DFT results

Q: What does r2SCAN ΔSCF on r2SCAN+rVV10 geometries give for a surface Pt atom (bonded to 9 Pt, and to N of the adsorbate; 0.2 Å above the adsorbate-free surface's top heavy atom; one of 2 alike) beside intact adsorbed Hf(NMe2)4 on bare Pt(111) surface (surface coverage 0.94 nm⁻²) (remark: its lab check passed, but had no case like this)?
A: The Pt 4f7/2 binding energy (referenced to the Fermi level, calibrated to one measured line) is 71.60 eV, the ΔBE(Pt 4f7/2) vs. the substrate peak is 0.54 eV, the initial-state component of the Pt 4f7/2 binding energy shift with respect to the substrate line is 0.28 eV and the final-state term of ΔEB(Pt 4f7/2) relative to the substrate peak is 0.26 eV.